First-principles data

Q: What does r²SCAN give for Ti<sub>2</sub>Nb<sub>2</sub>Ge<sub>3</sub> [R-3m]?
A: The heat of formation is -0.3 eV atom⁻¹.

Q: What does r²SCAN give for CoAl2SO8 [Cmmm] (-0.8% biaxial strain in the (001) plane)?
A: The largest local magnetic moment (spin contribution) is 0.759 μ_B, the strain energy is 1.833 meV/atom and the average in-plane normal stress (+ tensile, − compressive) is -3.869 GPa.

Task: estimate the PET-OMAD-S (machine-learned potential) result for Hf<sub>2</sub>Zr<sub>2</sub>C<sub>3</sub>O [R-3m] (pressurized to 15 GPa).
Answer: G<sub>Hill</sub> 155.6 GPa, VRH-averaged elastic modulus E 391.1 GPa, elastic stiffness constant C<sub>11</sub> 472.6 GPa, elastic stiffness constant C<sub>12</sub> 150.8 GPa, elastic stiffness constant C<sub>13</sub> 188.7 GPa and elastic stiffness constant C<sub>33</sub> 410.7 GPa

Q: What does HSE give for CrWO4 [P-1]?
A: The computed band gap is 1.1 eV.